HSE06 run on cubic perovskite BaMoO3 in Pm-3m, -3% uniaxial strain along [111], other dimensions held finished: lowest optical phonon at the zone centre (negative if imaginary) = 147.5 cm⁻¹
PET-MAD-S 1.6 (machine-learned potential) run on TiTaAl in P6₃/mmc finished: lowest optical phonon at the zone centre (negative if imaginary) = 120.8 cm⁻¹
PET-OMat-S (machine-learned potential) run on Zr₅TiSn₂ in I4/mmm, +1.5% [001]/[110] shear strain finished: lowest optical phonon at the zone centre (negative if imaginary) = 59.77 cm⁻¹
r2SCAN run on Li2Cd2BrCl5 in P1 finished: lowest optical phonon at the zone centre (negative if imaginary) = 63.90 cm⁻¹
r2SCAN run on AgBTe2 in Cc, at 4 GPa (remark: doubtful: it relaxed to a cell whose proportions differ from the given one's by over 8%) finished: lowest optical phonon at the zone centre (negative if imaginary) = 30.48 cm⁻¹, mean electronic relative permittivity = 12.00, long-wavelength refractive index (mean over directions) = 3.464
PET-OMAD-S (machine-learned potential) run on HfZrTiN3 in P-3m1 finished: lowest optical phonon at the zone centre (negative if imaginary) = 74.33 cm⁻¹
HSE06 run on LiVPd₂ in P4/mmm finished: lowest optical phonon at the zone centre (negative if imaginary) = 94.64 cm⁻¹
PBEsol run on MgPd₃Cu₂ in P3̄m1 finished: lowest optical phonon at the zone centre (negative if imaginary) = 98.34 cm⁻¹
PBEsol run on SiO₂ in R32, 10 GPa finished: lowest optical phonon at the zone centre (negative if imaginary) = -116.8 cm⁻¹
PET-MAD-S 1.6+D3(BJ) (machine-learned potential) run on PoTeSe4 in P2/m, +5.4% shear strain between [100] and [010] finished: lowest optical phonon at the zone centre (negative if imaginary) = 19.42 cm⁻¹
r2SCAN run on epsilon-Ag₃Sn, -2% biaxial strain parallel to (001) finished: lowest optical phonon at the zone centre (negative if imaginary) = 53.37 cm⁻¹
HSE06 run on Sr₂Mg₃O₅ in Immm, -0.8% strain applied along the [001] axis finished: lowest optical phonon at the zone centre (negative if imaginary) = -105.0 cm⁻¹